Q: What does DFT (PBEsol) give for anosovite-type Ta<sub>3</sub>N<sub>5</sub> (under +2.25% shear between [001] and [010])?
A: The hole effective mass m<sub>h</sub>* harmonically averaged over directions is 0.536 mₑ, the E(ε) − E(0) is 2.470 meV atom⁻¹ and the shear stress τ is 2.770 GPa.

Task: estimate the rVV10 result for C<sub>13</sub>H<sub>12</sub>N<sub>2</sub>O<sub>2</sub> (No. 2) (under biaxial strain of +1.6% in the (001) plane) (remark: doubtful).
Answer: hole effective mass m<sub>h</sub>* harmonically averaged over directions 4.325 mₑ

Q: What does DFT (PBEsol) give for Y<sub>2</sub>SnTe<sub>4</sub> (No. 8)?
A: The hole effective mass m<sub>h</sub>* harmonically averaged over directions is 0.956 mₑ.

Q: What does r2SCAN meta-GGA give for GdVO4 (I41/amd) (+1.5% uniaxial strain along [110], other dimensions held) (remark: doubtful)?
A: The hole effective mass m<sub>h</sub>* harmonically averaged over directions is 7.157 mₑ.

Task: estimate the rev-vdW-DF2 result for InGaAlTe3 (Cm) (+2.4% biaxial strain in the (001) plane, other dimensions held).
Answer: hole effective mass m<sub>h</sub>* harmonically averaged over directions 0.563 mₑ, E(ε) − E(0) 6.518 meV atom⁻¹ and average in-plane stress (σ<sub>xx</sub> + σ<sub>yy</sub>)/2 (tensile > 0) 1.274 GPa

Q: What does HSE06 hybrid DFT give for parawollastonite-type CdSiO<sub>3</sub> (remark: doubtful)?
A: The hole effective mass m<sub>h</sub>* harmonically averaged over directions is 4.320 mₑ.

Q: What does DFT (PBEsol) give for Sr<sub>2</sub>GeO<sub>2</sub>Te<sub>2</sub> (No. 12) (at 6 GPa)?
A: The hole effective mass m<sub>h</sub>* harmonically averaged over directions is 0.312 mₑ.

Task: estimate the WC result for Rb5AgAs2 (R-3m).
Answer: hole effective mass m<sub>h</sub>* harmonically averaged over directions 1.071 mₑ, isotropic shear modulus μ (Hill approximation) 7.55 GPa, Young's modulus (Voigt–Reuss–Hill average) 19.95 GPa, second-order elastic constant C<sub>11</sub> 33.97 GPa and second-order elastic constant C<sub>12</sub> 16.29 GPa

Task: estimate the rVV10 result for C<sub>12</sub>H<sub>14</sub>N<sub>4</sub>O<sub>2</sub> (No. 14) (at 6 GPa) (remark: doubtful).
Answer: hole effective mass m<sub>h</sub>* harmonically averaged over directions 6.209 mₑ

Task: estimate the r2SCAN+D3(BJ) result for N<sub>2</sub>O (No. 62) (at 4 GPa) (remark: doubtful).
Answer: hole effective mass m<sub>h</sub>* harmonically averaged over directions 3.099 mₑ

Task: estimate the mTASK result for Lu<sub>3</sub>O<sub>4</sub>Br (No. 123) (remark: doubtful).
Answer: hole effective mass m<sub>h</sub>* harmonically averaged over directions 1.145 mₑ

Task: estimate the DFT (PBEsol) result for Mg3Al2P4 (C2/c).
Answer: hole effective mass m<sub>h</sub>* harmonically averaged over directions 0.418 mₑ, isotropic shear modulus μ (Hill approximation) 29.64 GPa, Young's modulus (Voigt–Reuss–Hill average) 76.42 GPa, ν<sub>H</sub> 0.289 and longitudinal wave velocity of the polycrystalline aggregate 6.498 km/s

Q: What does AM05 give for tetragonal perovskite SnTiO<sub>3</sub>?
A: The hole effective mass m<sub>h</sub>* harmonically averaged over directions is 0.469 mₑ, the isotropic shear modulus μ (Hill approximation) is 38.36 GPa, the Young's modulus (Voigt–Reuss–Hill average) is 97.35 GPa, the second-order elastic constant C<sub>11</sub> is 188.6 GPa and the second-order elastic constant C<sub>12</sub> is 84.09 GPa.

Q: What does SCAN give for CsAlAsH (No. 156) (under biaxial strain of +0.8% in the (0001) plane)?
A: The hole effective mass m<sub>h</sub>* harmonically averaged over directions is 1.069 mₑ, the E(ε) − E(0) is 0.854 meV atom⁻¹ and the average in-plane stress (σ<sub>xx</sub> + σ<sub>yy</sub>)/2 (tensile > 0) is 0.724 GPa.

Q: What does rVV10 give for C2H8N4O3 (P21/c) (at 0.5 GPa) (remark: doubtful)?
A: The hole effective mass m<sub>h</sub>* harmonically averaged over directions is 4.015 mₑ.

Task: estimate the rVV10 result for C<sub>6</sub>H<sub>4</sub>BClF<sub>3</sub>NO<sub>2</sub> (No. 15) (remark: doubtful).
Answer: hole effective mass m<sub>h</sub>* harmonically averaged over directions 6.565 mₑ